Within r2SCAN+rVV10, SiCl₂ on clean Mo(110) (not dissociated, surface concentration 0.89E14 cm-2) (remark: at best metastable, as a reacted form is lower in r2SCAN+rVV10) is found to have a net QTAIM charge of the adsorbate of -0.73 e and a work function change upon adsorption of -0.10 eV. Within r2SCAN+rVV10, wurtzite Al₀.₆₇Sc₀.₃₃N with 16.7% La on the cation sublattice ((0001)-oriented film at +1% biaxial strain, single Al₂₄Sc₁₆La₈N₄₈ special quasirandom structure) is found to have a mean Bader charge on Al atoms of 2.48 e, a mean Bader charge on Sc atoms of 1.88 e, a mean Bader charge on La atoms of 1.81 e and a mean Bader charge on N atoms of -2.17 e. diffusion of the Si vacancy along the (011) twin boundary in C54 TiSi2 (a < b < c) was studied in r²SCAN (remark: not checked against measurements), where its defect segregation energy with respect to bulk TiSi₂ (negative = bound) equals -0.36 eV. The reaction O-[C3H9Si]* + Ru(acac)2(CO)2 → O-Ru(acac)(CO)2* + [C3H9Si]acac (Ru(acac)2(CO)2 = bis(acetylacetonato)dicarbonylruthenium) at a full inhibitor layer of (dimethylamino)trimethylsilane (bound by SiMe3(NMe2) + H* → SiC3H9* + C2H7N; 2.8 per nm²), less one molecule per cell, on amorphous SiO₂ surface bearing 4.1 OH groups per nm² (in-plane cell area 1.45 nm²) was studied in HSE06-D3(BJ)//r2SCAN+rVV10 (remark: not checked against measurements; a higher saddle may lie on the way; one patch of a glass that a learned potential made; the slab has a lower form), where its ETS relative to the separated reactants equals 2.45 eV. (1-ethyl-1,4-cyclohexadiene)(ethylbenzene)ruthenium adsorbed on amorphous Al₂O₃ surface bearing 7.2 OH groups per nm² (1.11 nm² surface unit cell, gas-phase pressure of 10 Pa) was studied in transition-state theory on optB88-vdW//r2SCAN+rVV10 (remark: not checked against measurements; one patch of a glass that a learned potential made; the slab has a lower form), where its log10 θ_mol,eq (fractional, non-reactive) at 250 °C equals -1.9. As on N's site in wurtzite AlN (space group P63mc) (charge +2, spin 1, about Cs symmetry, nucleus: N with 4 Al at 1.85 to 1.90 Å, 3.02 Å from the atom with the most spin) was studied in HSE, where its isotropic ¹⁴N hfcc equals 3.62 MHz, its axial part b of the ¹⁴N hyperfine interaction (A∥ = a_iso + 2b) equals 2.00 MHz, its e²Qq/h (¹⁴N) equals 0.26 MHz, its quadrupolar asymmetry parameter ηQ equals 0.66, its Voronoi atomic spin population ρ equals 0.072 electrons and its s-orbital spin population in the atom's PAW sphere equals 0.003 electrons. Within DD-PBE0 on HSE06 geometries, the F-F pair (F_O–F_O) in baddeleyite-type hafnium oxide (charge -1, spin 1/2, on the O site with 3 Hf at a mean 2.08 Å and the O site with 3 Hf at a mean 2.08 Å, about C1 symmetry, nucleus: Hf with 7 O at 2.07 to 2.24 Å, 3.34 Å from the atom with the most spin) is found to have a Voronoi atomic spin population ρ of 0.052 electrons. CH₃C(O)CHCCH₂ on the mixed aluminum/iridium-terminated IrAl (110) surface was studied in rev-vdW-DF2 (remark: this method missed its lab check), where its adsorbate binding energy (negative = attractive) equals -2.76 eV and its formation energy E_f with respect to gaseous CH₄, H₂O and H₂ equals 4.51 eV. A Ga atom (bonded to 5 O at 1.85 to 2.02 Å) in amorphous indium gallium zinc oxide with an atomic ratio of In:Ga:Zn = 2:1:1 (quenched structure 2, no defects) was studied in r2SCAN with semicore states (remark: such values missed their lab check; a learned potential made the glass), where its ⁷¹Ga quadrupolar coupling constant C_Q equals 8.6 MHz. Within r²SCAN, He migration by the interstitial mechanism in wurtzite ZnO (space group P63mc) (path: the lowest for long-range travel along one line, charge 0) (remark: not checked against measurements) is found to have a lowest eigenvalue of the saddle-point elastic dipole tensor relative to the orientation-averaged ground state (positive for lattice expansion) of -1.0 eV, a middle principal value of the elastic dipole difference between the transition state and the orientational average of the ground state, positive for expansion of 3.0 eV and a largest eigenvalue of ΔPij = Pij(saddle) − ⟨Pij(ground state)⟩ averaged over orientations (positive for lattice expansion) of 3.0 eV. Within ωB97M-V//ωB97X-D3(BJ), gaseous HfCl(NMe2)2 (name: chlorobis(dimethylamido)hafnium) is found to have a change in cation energy upon geometry optimization from the neutral structure of -0.21 eV and an energy of the relaxed anion relative to the anion at the neutral geometry of -0.08 eV. Within LAK on r2SCAN geometries, an O atom (bonded to 3 Ga; 2.65 Å from the defect) at interstitial H (charge -1; as H on metal; nearest metals Ga at 1.6 Å, Ga at 2.5 Å, Ga at 2.6 Å, Ga at 2.8 Å and Ga at 3.7 Å) in amorphous Ga₂O₃ (remark: such values missed their lab check; a learned potential made the glass; usually not the lowest form at this charge; includes a lasting rearrangement of the glass) is found to have a NQCC C_Q for ¹⁷O of 5.77 MHz. Within ωB97M-V//ωB97X-D3(BJ), the IrO₂⁻ + OH dissociation channel of gas-phase IrO₂(OH)⁻ (remark: not checked against measurements) is found to have an energy change on dissociation at 0 K of 2.29 eV. Within r2SCAN+rVV10//rev-vdW-DF2, the elementary step SiCl₂N(C(CH₃)(NCH₃))(CH₃)* → SiCl₂* + Me-amd* on CsCl-structured RuSi(110) with mixed Ru/Si termination (Me-amd: N,N'-dimethylacetamidinate) (remark: not checked against measurements) is found to have a ΔE of reaction with adsorbates at infinite separation of 0.13 eV. The band of the antisymmetric C-H stretch of CH3 bonded to O (5 modes per cell) at the reacting site after the step N-H* + Hf(OMe)4 → N-Hf(OMe)3* + MeOH on NH₂/NH-terminated β-Si₃N₄(0001) (6.0 NH₂ nm⁻², 6.0 NH nm⁻²) (1.5 nm² per periodic cell) was studied in GGA-PBEsol (remark: the product may have lower forms), where its d_avg of the bonds involved in the stretching mode equals 1.111 Å. Within r2SCAN+rVV10//rev-vdW-DF2, the reaction Ru(Cp)* → Ru(cyclo[CCHCHCHCH])* + H* on Ru(0001) precovered with 3.9 O per nm² (slab cell with a surface area of 1.02 nm²) (remark: the same calculation in rev-vdW-DF2 missed its lab check on clean surfaces' barriers) is found to have an activation energy (Ea) relative to the adsorbed reactant state of 0.97 eV, an Ea,rev (from separately adsorbed products) of 0.39 eV and a TS energy shift, covered minus clean surface, gas-referenced of 0.62 eV. Within RPBE//r2SCAN+rVV10, the reaction SiHCl3(g) → SiHCl2* + Cl* (dissociative adsorption) at the two atoms of one dimer (bare Si and bare Si) on H-terminated Si(001)-(2×1) apart from the reaction site, with one P atom in the nearest equivalent top-layer site not bonded to the reaction site (P left uncapped by H, simulation cell 2.36 nm² in area) (remark: r2SCAN+rVV10 missed its lab check on barriers) is found to have an activation energy with respect to the adsorbed reactant of 0.29 eV, an ETS relative to separated reactants of 0.40 eV, a reverse barrier of 1.95 eV and an overall energy barrier (largest rise from any state to a later one) of 0.40 eV. Within HSE, an adatom of S on free-standing monolayer GaS (remark: a charge is only barely stable) is found to have a preferred charge state when the Fermi level lies at the middle of the band gap of 0.00 e, a most positive stable charge state of 1 e and a stable charge state, min. of -1 e. the reaction NiHBr(g) + e⁻ → NiH⁻(g) + Br(g) was studied in PBE0-D3(BJ)//ωB97X-D3(BJ) (remark: not checked against measurements; a ground state's spin is unsure), where its Eth (thermochemical, 0 K) equals 2.47 eV. Within rev-vdW-DF2, Cl-adatom-covered ε-TaN(101̄1) (N-terminated) (slab cell with a surface area of 1.12 nm²) (remark: not checked against measurements; the surface itself rearranges) is found to have an adsorbate formation energy averaged over the layer, 10.7 nm⁻², with the chemical potential set by Cl₂(g) of -2.13 eV and an adsorbate formation energy averaged over the layer, 12.5 nm⁻², with the chemical potential set by Cl₂(g) of -1.79 eV. the surface step AlH₂(N(CH₃)₃)* → AlH(N(CH₃)₃)* + H* on the Co(0001) surface was studied in optB88-vdW//rev-vdW-DF2 (remark: this method puts whole depositions too far uphill), where its ΔE of reaction with adsorbates at infinite separation equals -0.09 eV. ScNiC2 (space group P4/nmm) (r2SCAN structure) was studied in GGA-PBEsol, where its ⟨vF⟩ equals 3.97 ×10⁵ m/s. Within LAK on r2SCAN geometries, an O atom (bonded to 2 In and 1 Ga; 2.77 Å from the defect) at interstitial H (charge +1; as a hydroxyl; nearest metals Zn at 2.3 Å, Ga at 2.4 Å, Zn at 2.4 Å, In at 2.6 Å and Zn at 2.7 Å) in a-InGaZnO₄ obtained at a quenching rate of 3 K ps⁻¹ (remark: such values missed their lab check; a learned potential made the glass) is found to have a NQCC C_Q for ¹⁷O of 3.84 MHz. Within r2SCAN-D4//ωB97X-D3(BJ), the gas-phase dissociation InMe2(SiCl3) → InMe(SiCl3) + CH3 (remark: not checked against measurements) is found to have a bond dissociation energy (BDE) at 0 K of 2.39 eV.